First-principles data

Formula & Space group & Method & Remark & Mixing energy relative to Hf3N4 and Ge3N4 in the I-43d structure [meV/atom] \\
\hline
HfGe5N8 & I-4 & r2SCAN+D3(BJ) & doubtful: the cell and its end members may not have kept one structure & 85.04 \\
tetragonal HfGe2N4 & I-42d & MS-PBEl & doubtful: the cell and its end members may not have kept one structure & 74.09 \\